We ran r²SCAN+U on Ba4FeTaO8 in Cmmm, #65 and found that its calculated direct band gap is 2.25 eV and its bandgap calculated with spin–orbit coupling (SOC) is 2.21 eV.

We ran r2SCAN on SrCaFe2As2F2 in P4mm and found that its calculated direct band gap is 0.48 eV.

We ran r2SCAN on Na2Ge3P3 in C2/m, #12 and found that its calculated direct band gap is 1.73 eV.

We ran r2SCAN on beta-Na2CuP2O7 and found that its calculated direct band gap is 2.01 eV.